First-principles data

r2SCAN with the gap of HSE06, with independent particles predicts that MgCd2ZnTe4 in I-4 has a k (film, λ = 193 nm) of 2.09 and a film RI at 193 nm of 2.05.
r2SCAN+rVV10, with independent particles gives Sc3Zn2Al in Cmmm a k (film, λ = 193 nm) of 2.76, a film RI at 193 nm of 1.65 and a thickness for OD 3 at 193 nm of 39 nm.
r2SCAN, with independent particles gives PrGaSi in Cmcm a k (film, λ = 193 nm) of 2.09, a film RI at 193 nm of 1.16 and a thickness for OD 3 at 193 nm of 53 nm.
r2SCAN, with independent particles predicts that NaFe2Si2 in I4/mmm has a k (film, λ = 193 nm) of 1.65 and a film RI at 193 nm of 1.37.
r2SCAN, with independent particles gives FeIr4Al5 in P4/mmm a k (film, λ = 193 nm) of 1.35 and a film RI at 193 nm of 2.33.
r2SCAN, with independent particles predicts that Ni6Si2B in P-62m has a k (film, λ = 193 nm) of 2.12 and a film RI at 193 nm of 2.13.
r2SCAN, with independent particles predicts that Fe6Ge2Si in P-62m has a k (film, λ = 193 nm) of 2.09 and a film RI at 193 nm of 1.86.
r2SCAN, with independent particles gives YAgGa in C2/m a k (film, λ = 193 nm) of 1.99 and a film RI at 193 nm of 1.23.
r2SCAN with the gap of HSE06, with independent particles gives Sr2RhO3 in Immm a k (film, λ = 193 nm) of 0.47, a film RI at 193 nm of 2.03 and a thickness for OD 3 at 193 nm of 221 nm.
r2SCAN+rVV10 with the gap of HSE06, with independent particles predicts that ZrPdSn in F-43m has a k (film, λ = 193 nm) of 2.62 and a film RI at 193 nm of 1.81.
r2SCAN, with independent particles gives Sr2FeAlPO3 in P4/nmm a k (film, λ = 193 nm) of 0.88, a film RI at 193 nm of 2.02 and a thickness for OD 3 at 193 nm of 120 nm.
r2SCAN, with independent particles predicts that scandium(II) oxide (ScO) in Pmmn has a k (film, λ = 193 nm) of 0.78, a film RI at 193 nm of 2.10 and a thickness for OD 3 at 193 nm of 134 nm.
r2SCAN+rVV10, with independent particles predicts that stannite Cu2HgSnTe4 has a k (film, λ = 193 nm) of 2.07 and a film RI at 193 nm of 1.54.
r2SCAN with the gap of HSE06, with independent particles predicts that Na5Gd4Si4O16F in I-4 has a k (film, λ = 193 nm) of 0.02 and a film RI at 193 nm of 2.00.
r2SCAN with the gap of HSE06, with independent particles predicts that gadolinium oxide chloride (GdOCl) in P4/nmm has a k (film, λ = 193 nm) of 0.11 and a film RI at 193 nm of 2.53.
r2SCAN with the gap of HSE06, with independent particles gives Cu2CdO4 in I41/a a k (film, λ = 193 nm) of 0.97 and a film RI at 193 nm of 1.55.
r2SCAN, with independent particles gives Tb2CoGa8 in P4/mmm a k (film, λ = 193 nm) of 2.38, a film RI at 193 nm of 1.25 and a thickness for OD 3 at 193 nm of 46 nm.
r2SCAN+D4, with independent particles gives 1T-TiTe2 in P-3m1 a k (film, λ = 193 nm) of 0.99 and a film RI at 193 nm of 1.59.
r2SCAN, with independent particles predicts that cubic Laves phase PrPt2 has a k (film, λ = 193 nm) of 1.97, a film RI at 193 nm of 1.74 and a thickness for OD 3 at 193 nm of 54 nm.
r2SCAN, with independent particles predicts that Tm3MgIr4 in R-3m has a k (film, λ = 193 nm) of 2.22, a film RI at 193 nm of 1.60 and a thickness for OD 3 at 193 nm of 49 nm.
r2SCAN+U with the gap of HSE06, with independent particles predicts that Rb5GdMo4O16 in P2/m has a k (film, λ = 193 nm) of 1.11 and a film RI at 193 nm of 2.41.
r2SCAN with the gap of HSE06, with independent particles gives Rb2OsO5 in I4mm a k (film, λ = 193 nm) of 1.11, a film RI at 193 nm of 1.96 and a thickness for OD 3 at 193 nm of 95 nm.
r2SCAN, with independent particles gives Y2NiGe in P21/m a k (film, λ = 193 nm) of 2.02, a film RI at 193 nm of 1.50 and a thickness for OD 3 at 193 nm of 54 nm.
r2SCAN, with independent particles predicts that perovskite Sc3AlN has a k (film, λ = 193 nm) of 2.15, a film RI at 193 nm of 1.26 and a thickness for OD 3 at 193 nm of 51 nm.